DFT results

optB88-vdW//rev-vdW-DF2 gives CH3CH(CH3)OH(ad) → CH3CH(CH3)O(ad) + H(ad) on EtCp/Ru(0001) (EtCp precoverage 1.9 × 10¹⁴ cm⁻²) (1.59 nm² cell) (remark: the same calculation in rev-vdW-DF2 missed its lab check on clean surfaces' barriers; any barrier to entering the layer is left out) an Ea,app (from the gas-phase reactant) of -0.40 eV.
RPBE//rev-vdW-DF2 gives NH3* dissociation to NH2* + H* on CO/Mo(110) with 7.1 CO species/nm² (1.12 nm² cell) (remark: the layer rearranges into a higher form than its reference, and a lower one may exist; any barrier to entering the layer is left out) an Ea,app (from the gas-phase reactant) of 0.47 eV.
optB88-vdW//rev-vdW-DF2 gives the dissociation of Rh(acac)3* into Rh(acac)2* and acac* on Rh(111) with 5.1 preadsorbed H atoms per nm² (1.57 nm² cell, acac: acetylacetonate) (remark: the same calculation in rev-vdW-DF2 missed its lab check on clean surfaces' barriers; any barrier to entering the layer is left out; DFT didn't follow the whole path) an Ea,app (from the gas-phase reactant) of -1.48 eV.